Computed values

| compound | symmetry | case | theory | remark | result |
|---|---|---|---|---|---|
| HfZrCTe | P-3m1 | (11-20) surface plane, film thickness 5.2 Å | GGA-PBEsol | - | E_surf 1.86 J/m2 |
| CaScZn4 intermetallic | F-43m | - | rMS-RPBEl | - | N(E) within ~0.4 eV of E_F 0.542 states/eV per atom |
| Sr3Pt7Au2 intermetallic | C2/m | - | r2SCAN+SOC | - | N(E) within ~0.4 eV of E_F 0.504 states/eV per atom |
| Sb2Si2O7 | C2/m | - | TPSS | - | mean atomic volume 13.5 Å³ per atom |
| WPd3Cu2 intermetallic | P4/mmm | (110) surface plane, film thickness 5.9 Å | HSE | - | work function φ 4.61 eV |
| Al5GaAsP5 | R3 | - | r²SCAN | - | E_onset (α = 10 μm⁻¹) 3.484 eV; reflectance at 589 nm 26.38 %; n at 589 nm 3.112; extinction coefficient at 589 nm 0.000; n at 193 nm 1.673; extinction coefficient at 193 nm 2.980 |
| Hf2VS4Te2 | - | Cl_{S} (next to 1 Hf and 2 V) in a sheet, site fraction 1/12 | r²SCAN | - | a 3.580 Å; b lattice parameter 19.42 Å; z_max − z_min of the atomic positions 3.737 Å; average bond length at the dopant site (3 nearest neighbors) 2.646 Å; areal strain based on area per atom 0.702 % |
| Ba2TlNbO6 | C2/m | P substituting for O (4-fold site), 1 in 24 | GGA-PBEsol | - | net spin magnetisation per cell 1 Bohr magnetons; maximum local spin moment 0.440 Bohr magnetons |
| Sc3Ga4Ge2 (scandium gallium germanide) | P-62m | (10-10) surface plane, film thickness 11.9 Å | GGA-PBEsol | - | work function φ 3.58 eV |
| TiNi2Si3 (titanium nickel silicide) | I4/mmm | - | HSE | - | N(E) within ~0.4 eV of E_F 0.329 states/eV per atom |
| Ba2Sr3Au2O8 (barium strontium gold oxide) | Fmm2 | - | HSE | doubtful: two programs disagree under PBEsol | calculated density 7.290 g/cc |
| Ru2CuAl3 intermetallic | P4/nmm | (100) surface plane, film thickness 6.3 Å | DFT-LDA | doubtful: it includes the strain energy of another functional's geometry | E_surf 2.29 J/m2 |